First-principles data

| Crystal | Space group | Case | Functional | Remark | γ$_{surf}$ [J/m²] |
|---|---|---|---|---|---|
| Mo$_{4}$Ta$_{2}$TiW$_{2}$(0 0 1) slab | C2/m, no. 12 | 13.4 Å film | hybrid DFT (HSE06) | doubtful: it includes the strain energy of another functional's geometry | 3.04 |
| HgZn4S3Te2 | R3m | (11-20) surface, 6.1 Å film | DFT-PBEsol | - | 0.29 |
| Hf3TiP4 | P3m1 | (11-20) surface, 3.6 Å film | rev-vdW-DF2 | doubtful: it includes the strain energy of another functional's geometry | 1.58 |
| Fe$_{3}$Hf$_{4}$Mn(1 1 0) slab | P4/mmm, no. 123 | 4.4 Å film | PBEsol+SOC | - | 2.25 |
| Ir$_{2}$Pt(1 0 0) slab | I4/mmm, no. 139 | 9.6 Å film | HSEsol+SOC | doubtful: it includes the strain energy of another functional's geometry | 3.06 |
| W3MoC4 | P-6m2 | (11-20) surface, 4.3 Å film | hybrid DFT (HSE06) | doubtful: it includes the strain energy of another functional's geometry | 4.21 |
| Ge$_{3}$Nb$_{4}$Ti(1 0 1) slab | I4/mcm, no. 140 | 4.5 Å film | hybrid DFT (HSE06) | doubtful: it includes the strain energy of another functional's geometry | 1.97 |
| BaCoO$_{8}$Te$_{2}$(1 0 0) slab | C2/m, no. 12 | 8.5 Å film | PBEsol+SOC | doubtful: it includes the strain energy of another functional's geometry | 0.16 |
| TaAu2Cu | P4/mmm | (110) surface, 6.2 Å film | DFT (r2SCAN) | - | 1.67 |
| BV(1 1 0) slab | I4$_{1}$/amd, no. 141 | 6.3 Å film | MACE-MPA-0 (machine-learned potential) | - | 3.40 |
| Ge$_{2}$ScY(0 1 0) slab | Pmc2$_{1}$, no. 26 | 16.7 Å film | BLYP | doubtful: it includes the strain energy of another functional's geometry | 1.09 |
| rock-salt BrK(0 0 1) slab | Fm$\bar{3}$m, no. 225 | 16.4 Å film | PBEsol+D3(BJ) | - | 0.30 |